{"formula": "SrCuInS3", "sg": "Cmcm", "case": "I substituting for S (5-fold site), 1 out of 18", "xc": "r²SCAN+SOC", "calculated widest gap near the Fermi level [eV]": 0.649, "calculated gap between filled and empty levels [eV]": 0.000}
{"formula": "Ir2Rh3(0 1 0) surface", "sg": "P21/m", "case": "5.7 Å slab", "xc": "DFT-HSE06", "remark": "doubtful", "density of states within about 0.2 eV of the Fermi level [states/eV per atom]": 1.008}
{"formula": "Cs4Li3AgTi2Te8", "sg": "C2", "xc": "DFT-HSE06", "calculated band gap [eV]": 1.97}
{"formula": "La2Pd2SiGe3", "sg": "Amm2", "xc": "DFT-r2SCAN", "mean distance from Si to its 3 nearest neighbours [Å]": 2.463}
{"formula": "Hf2PtNiSi2(11-20) surface", "sg": "R3m", "case": "8.3 Å slab", "xc": "DFT-HSE06", "calculated band gap [eV]": 0.42}
{"formula": "zirconium monosulfide (ZrS)", "sg": "I41md", "xc": "DFT-HSE06", "calculated band gap [eV]": 0.36, "measured": "ZrS (NaCl type, Fm-3m): band gap 0 eV (a metal, no gap)"}
{"formula": "MoRh2Co", "sg": "I4/mmm", "xc": "DFT-PBEsol", "density of states within about 0.2 eV of the Fermi level [states/eV per atom]": 0.909, "mean Fermi velocity [10⁵ m/s]": 3.449, "spin polarisation near the Fermi level [%]": -15.69, "shear modulus (Hill average) [GPa]": 144.8, "Young's modulus (Hill average) [GPa]": 370.2, "elastic constant C11 [GPa]": 398.6}
{"formula": "Mn4VFeGe2N2", "sg": "I422", "xc": "DFT-r2SCAN", "remark": "doubtful: the cells may be in different spin or electronic states, so their differences needn't come from the stated change", "energy of mixing from Mn2FeGeN and Mn2VGeN in the I4/mcm structure [meV/atom]": -104.9}
{"formula": "V3Mo(1 0 0) surface", "sg": "Immm", "case": "9.0 Å slab", "xc": "r²SCAN+rVV10", "work function [eV]": 4.00}
{"formula": "MoRh2(1 0 0) surface", "sg": "Pnma", "case": "4.7 Å slab", "xc": "BEEF-vdW", "remark": "doubtful: it includes the strain energy of another functional's geometry", "surface energy [J/m²]": 2.47}
{"formula": "InGaNAs", "sg": "P3m1", "xc": "SevenNet-0 (machine-learned potential)", "remark": "without LO-TO splitting", "highest zone-center phonon [cm⁻¹]": 398}
{"formula": "Pt2Ag3", "sg": "I4/mmm", "case": "(101) surface, 5.5 Å film", "xc": "DFT-PBEsol", "work function [eV]": 4.87}
{"formula": "In3GaScAlP6", "sg": "C2", "xc": "DFT-PBEsol", "onset of strong absorption (10 per μm) [eV]": 2.165, "reflectance at 589 nm [%]": 38.72, "refractive index at 589 nm": 4.259, "extinction coefficient at 589 nm": 0.380, "refractive index at 193 nm": 1.333, "extinction coefficient at 193 nm": 2.358}
{"formula": "TiPt2(0 1 0) surface", "sg": "Immm", "case": "9.4 Å slab", "xc": "DFT-r2SCAN", "density of states within about 0.2 eV of the Fermi level [states/eV per atom]": 0.895}
{"formula": "SrPtIn", "sg": "P-62m", "xc": "DFT-PBEsol", "volume [Å³ per atom]": 23.7}
{"formula": "gadolinium vanadate (GdVO4)", "sg": "I41/amd", "xc": "r²SCAN+SOC", "largest spin moment on one atom [μB]": 6.699, "largest orbital moment on one atom, in size [μB]": 0.008}